compound	system	theory	remark	smallest bonded Zr–O distance [Å]	longest Zr-O bond distance [Å]	r(Zr_surf–O_ads) [Å]
ZrO₂(001) (monoclinic, hydroxylated, bridging OH at 7.5 nm⁻²)	surface Zr atom (bonded to 6 O, and to O of the adsorbate; 1.0 Å below the adsorbate-free surface's top heavy atom) beside the adsorbed product of the step O-H* + AlMe2(OiPr) → O-AlMe(OiPr)* + CH4, θ = 0.93 nm⁻²	r²SCAN+rVV10	the product may have lower forms	2.01	2.37	2.22